Computed values

According to vdW-DF2, TiSc2Sr3O9 (space group P-3m1, #164) (remark: doubtful: it includes the strain energy of another functional's geometry) has a formation energy of -3.32 eV/atom.

According to DFT-LDA, TiAuIn2 (space group P4/mmm) has a formation energy of -0.30 eV/atom.